DFT results

rev-vdW-DF2//r2SCAN+rVV10 predicts that the etch step (*Ge)SiF3 + F(g) → *Ge• + SiF4(g) (F• breaking the last Si-Ge back bond, from the Si side; once the site has reacted with 2 F2) on Si₀.₅Ge₀.₅(100) (2×1) reconstruction with one F on each atom of the dimers (four-coordinate silicon site, initial bond distances 1.56, 1.59 and 1.59 Å to fluorine and 2.36 Å to germanium, 1.22 nm² cell) (remark: not checked against measurements; its electronic state is in doubt; one random arrangement of the alloy) has a reaction energy before product desorption, relative to the separated reactants of -5.02 eV and an E_des of the gaseous product of 0.41 eV.

HSE06-D3(BJ)//r2SCAN+rVV10 gives the reaction O-[C5H13O2Si]* + MoO2Cl2 → O-MoOCl2(O[C5H13O2Si])* at a full inhibitor layer of trimethoxy(propyl)silane (bound by Si(nPr)(OMe)3 + H* → SiC5H13O2* + CH4O; 2.0 per nm²), less one molecule per cell, on amorphous TiO2 with 4.1 OH per nm² (1.46 nm² cell) (remark: not checked against measurements; one patch of a glass that a learned potential made; other bonds change too) a reaction energy from the separated reactants to the adsorbed products of -0.85 eV.

rev-vdW-DF2 gives the surface reaction Ru(cyclo[CCHCHCHCHCH])(ads) → Ru(ads) + cyclo[CCHCHCHCHCH](ads) on RuAl(100) (Al termination) (remark: this method puts whole depositions too far uphill) an energy of reaction with all species adsorbed separately of 0.84 eV.

optB88-vdW//r2SCAN+rVV10 predicts that the reaction OH* + PhCOOH → C7H5O2* + H2O (PhCOOH = benzoic acid) on amorphous HfO₂ surface bearing 6.7 OH groups per nm² (1.19 nm² of surface per supercell) (remark: not checked against measurements; one patch of a glass that a learned potential made; other bonds change too) has a ΔE, separated reactants → separated products of 0.04 eV and a by-product desorption energy of 1.65 eV.

r2SCAN+rVV10//rev-vdW-DF2 gives *CH₃C(CH₃)OH → *CH₃C(CH₃)O + *H over Mo(110) (remark: not checked against measurements) an energy of reaction with all species adsorbed separately of -1.46 eV.

HSE06-D3(BJ)//r2SCAN+rVV10 gives the reaction SiMe2(NMe2)2 → SiMe2(NMe2)* + NMe2* (SiMe2(NMe2)2 = bis(dimethylamino)dimethylsilane) on amorphous Al2O3 with 7.2 OH per nm² (1.11 nm² cell) (remark: not checked against measurements; a product has no bond to the surface, and might desorb; one patch of a glass that a learned potential made; other bonds change too; the slab has a lower form) a reaction energy before product desorption, relative to the separated reactants, with the surface annealed of -1.59 eV.

rev-vdW-DF2 predicts that the reaction cyclo[CH(SiH2)CHCHCHCH]* → cyclo[CH(SiH)CHCHCHCH]* + H* on Si-terminated tetragonal MoSi2(112) (remark: not checked against measurements; the surface itself rearranges) has an energy of reaction with all species adsorbed separately of -0.13 eV.

RPBE//rev-vdW-DF2 gives the reaction cyclo[CH2CH2CH2CH2CH2CH]* → cyclo[CH2CH2CH2CH2CHCH]* + H* on Mo/N-terminated β-Mo2N(001) (remark: not checked against measurements) an energy of reaction with all species adsorbed separately of 0.27 eV.